a calculation of effective masses (r²SCAN on HSE06's structure, without spin-orbit coupling) predicts that Al<sub>4</sub>P<sub>2</sub>S<sub>3</sub> [Cmc2<sub>1</sub>] (remark: or more) has an effective hole mass m<sub>h</sub>* along the direction of largest mass of 50 m0. r2SCAN meta-GGA predicts that PtCuBe<sub>3</sub>Zn [R3m] has an E<sub>f</sub> of -0.3 eV/atom. DFT (PBEsol) gives Pt<sub>2</sub>Si [I4/mmm] an electrical resistivity of a square nanowire 8 nm wide at 300 K of 11.2 μΩ-cm. r²SCAN+rVV10 predicts that Ca<sub>2</sub>Si<sub>2</sub>I [P6<sub>3</sub>/mmc] has a magnetic moment per atom of 0.0 μB/atom.